crystal & symmetry & theory & remark & formation enthalpy [eV atom⁻¹] \\
\hline
HfTiMnNi & P4mm & r2SCAN+rVV10 & doubtful: it includes the strain energy of another functional's geometry & -0.3 \\
cubic BaRaCaTeO$_{6}$ & F-43m & vdW-DF2 & - & -2.6 \\
orthorhombic Al$_{3}$GaPSb$_{3}$ & Amm2 & r2SCAN meta-GGA & - & -0.3 \\
Bi4Se3O4 & Amm2 & optB86b-vdW & doubtful: it includes the strain energy of another functional's geometry & -1.0 \\
ZrTi2B6 & R-3m & DFT (PBEsol) & - & -1.1 \\
orthorhombic ScMoN$_{3}$ & Pmc2$_{1}$ & RPA@r2SCAN & - & -0.7 \\
NbMo & Imma & MACE-MPA-0 (machine-learned potential) & - & -0.1 \\
trigonal ordered ZrS$_{0.25}$Se$_{1.75}$ & P3m1 & r2SCAN+D3(BJ) & - & -1.6 \\